Calculated properties

According to HSE06 on r2SCAN geometries, an O atom (bonded to 1 In and 3 Zn; 3.09 Å from the defect) at an O vacancy (charge 0; the missing O was bonded to 1 Ga and 2 Zn; nearest metals Ga at 1.5 Å, Zn at 1.7 Å, Zn at 2.8 Å, In at 3.1 Å and Ga at 3.6 Å) in a-InGaZnO4 at a low density of 4.75 g/cm³ (remark: such values missed their lab check; a learned potential made the glass) has a ¹⁷O quadrupolar coupling constant C_Q of -2.30 MHz.